{"formula": "Zr5Fe4Co", "sg": "P4/mmm", "case": "(110) surface, 8.8 Å film", "xc": "r2SCAN meta-GGA", "remark": "doubtful", "spin polarisation near the Fermi level [%]": -31.43}
{"formula": "Cu₂SnTe₃", "sg": "Cm, #8", "case": "substitutional Mg impurity at the Sn site (Mg_Sn), 1 out of 5", "xc": "PET-OMat-S (machine-learned potential)", "ΔE_sub [eV]": -1.05}
{"formula": "GdNiO3", "sg": "Pnma", "case": "N substituting for O (4-fold site), 1 in 24", "xc": "DFT (PBEsol)", "a-axis length [Å]": 5.465, "lattice parameter b [Å]": 7.377, "unit-cell parameter c [Å]": 5.214, "⟨dNN⟩ (dopant site, 2-fold coordination) [Å]": 1.840, "volume change per atom [%]": 0.009}
{"formula": "GaMg₄Sn", "case": "thin (101)-oriented layer, slab thickness ca. 11 Å, Miller indices {111} in the underlying cubic lattice, Li substitution at the outermost Mg positions", "xc": "HSE06 hybrid DFT", "remark": "doubtful", "density of states N(E) averaged over approximately EF ± 0.2 eV [states/eV per atom]": 0.419}
{"formula": "Mn2Ir2Ni5", "sg": "C2/m", "xc": "r2SCAN meta-GGA", "density [g/cm^3]": 12.01, "mean distance to the closest neighbouring atom [Å]": 2.523, "a-axis length [Å]": 11.03, "lattice parameter b [Å]": 3.571, "unit-cell parameter c [Å]": 5.813, "cell angle beta (conventional cell) [deg]": 107.9}
{"formula": "F₆FeLa", "sg": "Fm3̄m, #225", "case": "(001) facet, 12.8 Å thin film", "xc": "EV93", "maximum local spin moment [μ_B]": 4.191}
{"formula": "FePt₃", "sg": "P4/mmm, #123", "case": "substitutional Ni impurity at the Fe site (Ni_Fe), 1 out of 8", "xc": "r2SCAN+rVV10", "ΔE_sub [eV]": 0.92}
{"formula": "Ba2Pt", "sg": "R-3m", "case": "(11-20) surface, 9.0 Å film", "xc": "TM", "density of states N(E) averaged over approximately EF ± 0.2 eV [states/eV per atom]": 0.646}
{"formula": "AlCo₂Mo", "sg": "P4/mmm, #123", "case": "neutral Mo vacancy defect (v_Mo), 32-atom supercell", "xc": "r2SCAN meta-GGA", "mean radial shift ⟨Δr⟩ of the defect's first neighbours (negative if inward) [Å]": -0.044, "largest displacement of a host atom [Å]": 0.086}
{"formula": "Mo₂S₆Se₄W₃", "sg": "Cm, #8", "xc": "TASK", "calculated VBM–CBM gap [eV]": 1.24}
{"formula": "Ti4In", "sg": "Immm", "case": "(010) surface, 7.8 Å film", "xc": "r2SCAN meta-GGA", "mean distance to the closest neighbouring atom [Å]": 2.797, "film thickness measured between the outermost atomic centers [Å]": 6.228, "minimum atomic pair distance r_min [Å]": 2.750}
{"formula": "CNP₂Ti₄", "sg": "P3̄m1, #164", "xc": "PET-OMAD-S (machine-learned potential)", "remark": "without LO-TO splitting", "top zone-centre optical mode [cm⁻¹]": 604}
{"formula": "GaPPt₅", "sg": "P4/mmm, #123", "case": "substitutional Ag impurity at the Ga site (Ag_Ga), 1 out of 4", "xc": "HSE06 hybrid DFT", "ΔE_sub [eV]": 2.12}
{"formula": "CO₅Sc₅", "sg": "C2/m, #12", "case": "neutral O vacancy defect (v_O) (site 3 of 3), 33-atom cell, μi = μi(pure element)", "xc": "r2SCAN+D3(BJ)", "remark": "doubtful: it includes the strain energy of another functional's geometry", "defect formation energy [eV]": 7.19}
{"formula": "Cu₂Nb", "sg": "P6/mmm, #191", "case": "(112̄0) facet, 8.5 Å thin film", "xc": "HSE06 hybrid DFT", "workfunction [eV]": 4.67}
{"formula": "N₄Ta₃V", "sg": "P6̄m2, #187", "case": "neutral Ta on the vanadium site (Ta_V), 32-atom cell, μi = μi(pure element)", "xc": "MS-B86bl", "defect formation energy [eV]": -0.14}
{"formula": "BeHg₂Te₃", "sg": "P3m1, #156", "case": "substitutional Ag impurity at the Hg site (Ag_Hg) (site 2 of 4), 6.25% Ag doping", "xc": "CAM-B3LYP", "calculated widest DOS gap near the Fermi level EF [eV]": 1.153, "calculated electronic gap between occupied and empty levels [eV]": 0.000}
{"formula": "GaNiY", "sg": "Pnma, #62", "case": "(010) facet, 4.2 Å thin film", "xc": "HSE12", "calculated VBM–CBM gap [eV]": 0.00}
{"formula": "BaBi₃", "sg": "Pm3̄m, #221", "xc": "PET-OMAD-S (machine-learned potential)", "formation energy per atom [eV per atom]": -0.53}
{"formula": "BaNi₂SbSn", "sg": "P4/nmm, #129", "xc": "DFT (PBEsol)", "lowest optical phonon frequency at Γ (imaginary shown as negative) [cm⁻¹]": -37.64}
{"formula": "Pt₃Sn₄", "sg": "R3̄m, #166", "case": "neutral Sn vacancy defect (v_Sn) (7-fold site), 28-atom supercell, Sn-rich conditions", "xc": "MS1", "remark": "doubtful: it includes the strain energy of another functional's geometry", "defect formation energy [eV]": 1.60}
{"formula": "Sr2V2O7", "sg": "C2/m", "case": "(110) surface, 5.9 Å film", "xc": "LDA+U", "ionization potential [eV]": 6.14}
{"formula": "AlAs₅Ga₃In₃P₂", "sg": "Cm, #8", "xc": "HSE06 hybrid DFT", "B0 [GPa]": 69}
{"formula": "AlBa₆O₁₂Sc₃", "sg": "Amm2, #38", "xc": "rigid-ion Morse (force field)", "G_VRH [GPa]": 28.02, "Hill-averaged Young's modulus [GPa]": 76.68, "max. Γ phonon freq. (computed cell) [cm⁻¹]": 812.1, "mixing enthalpy with respect to I4/mmm Ba₃Al₂O₆ and I4/mmm Ba₃Sc₂O₆ [meV/atom]": 4.706, "VRH Poisson's ratio": 0.368, "longitudinal sound speed in the polycrystalline material [km s⁻¹]": 4.972}